Relaxed structures from a DFT study of the aqueous equilibrium [Sb(OH)6]⁻ + H4SiO4 ⇌ [Sb(H3SiO4)(OH)5]⁻ + H2O; ligand, in any protonation state: silicate

They can include metastable forms and fragments. Learned potentials proposed many of the starting structures.

A dissolved species (8 H, 9 O, 1 Sb and 1 Si atoms, charge -1, singlet), relaxed in B3LYP-D4 in a continuum of water:
19
pbc="F F F"
Sb 0.617 0.253 -0.881
O -0.117 0.842 0.905
Si -1.165 0.027 1.843
O -0.492 -1.418 2.253
O -1.565 0.832 3.211
O -2.599 -0.155 1.06
O -1.232 -0.447 -1.349
O 1.108 -1.502 0.014
O 1.226 -0.37 -2.695
O 0.078 2.071 -1.534
O 2.45 0.882 -0.358
H -0.905 0.891 3.918
H -2.425 -0.302 0.102
H 0.148 -1.704 1.558
H 2.535 1.828 -0.565
H 0.27 2.14 -2.483
H 1.061 -2.233 -0.623
H -1.181 -1.381 -1.608
H 2.188 -0.255 -2.769

A dissolved species (8 H, 9 O, 1 Sb and 1 Si atoms, charge -1, singlet), relaxed in B3LYP-D4 in a continuum of water:
19
pbc="F F F"
Sb 0.908 0.358 0.646
O -1.931 0.51 -1.816
Si -1.96 -0.608 -0.612
O -1.068 -0.079 0.64
O -3.547 -0.775 -0.244
O -1.397 -2.074 -1.106
O 1.131 -0.703 2.328
O 1.183 -1.313 -0.469
O 0.481 1.511 -0.976
O 2.878 0.724 0.438
O 0.61 1.899 1.888
H -1.095 1.032 -1.77
H -3.815 -1.533 0.296
H -0.416 -2.095 -1.012
H 1.39 -1.612 2.106
H 1.859 -1.173 -1.151
H 1.291 1.705 -1.475
H 3.109 1.535 0.918
H 0.388 2.691 1.372

A dissolved species (8 H, 9 O, 1 Sb and 1 Si atoms, charge -1, singlet), relaxed in B3LYP-D4 in a continuum of water:
19
pbc="F F F"
Sb -0.565 -0.08 -0.984
O 1.042 0.654 0.004
Si 1.477 0.356 1.542
O 1.779 -1.248 1.73
O 2.88 1.085 1.967
O 0.291 0.892 2.552
O 0.038 -1.891 -0.301
O -1.653 0.321 0.683
O 0.549 -0.414 -2.613
O -2.23 -0.887 -1.78
O -0.945 1.759 -1.695
H 1.222 -1.766 1.101
H 2.871 2.041 2.123
H -0.587 0.775 2.118
H -0.711 -2.508 -0.278
H -2.311 -0.374 0.845
H 0.509 0.356 -3.203
H -2.024 -1.255 -2.656
H -1.631 2.184 -1.155

A dissolved species with 12 outer waters (32 H, 21 O, 1 Sb and 1 Si atoms, charge -1, singlet), relaxed in B3LYP-D4 in a continuum of water:
55
pbc="F F F"
Sb -1.363 -0.496 -0.635
O 0.296 -0.096 0.476
Si 0.602 -0.252 2.074
O 0.974 -1.81 2.436
O 1.883 0.65 2.524
O -0.708 0.223 2.941
O -1.16 -2.473 -0.363
O -2.526 -0.26 0.997
O -0.188 -0.789 -2.25
O -3.054 -0.749 -1.72
O -1.427 1.505 -0.933
H 1.211 -2.394 1.654
H 1.812 1.647 2.418
H -1.532 0.132 2.399
H -1.787 -2.779 0.334
H -2.867 -1.136 1.287
H 0.077 0.071 -2.642
H -2.842 -1.185 -2.573
H -2.316 1.762 -1.27
O 1.347 -3.286 0.268
H 0.414 -3.081 0
H 1.875 -2.779 -0.392
O -2.888 -2.926 1.757
H -3.601 -3.578 1.817
H -2.273 -3.105 2.516
O 1.748 3.255 2.116
H 0.899 3.339 1.616
H 2.464 3.303 1.442
O 3.812 2.876 0.306
H 3.284 2.246 -0.255
H 4.23 3.499 -0.307
O 2.345 1.045 -0.997
H 1.628 0.684 -0.423
H 1.855 1.428 -1.754
O -0.701 3.365 0.902
H -0.945 2.659 0.25
H -0.895 4.2 0.451
O -4.052 1.757 -1.925
H -3.841 0.79 -1.971
H -4.081 2.054 -2.847
O -1.88 -2.008 -4.037
H -1.139 -1.606 -3.524
H -1.939 -1.479 -4.847
O -0.994 -3.291 3.667
H -1.203 -2.873 4.516
H -0.263 -2.745 3.286
O 0.453 1.916 -2.843
H 0.216 2.454 -3.612
H -0.296 1.986 -2.2
O 2.375 -1.721 -1.811
H 2.698 -0.848 -1.511
H 1.435 -1.511 -2.026
O 4.598 0.566 1.821
H 3.665 0.456 2.104
H 4.564 1.387 1.293
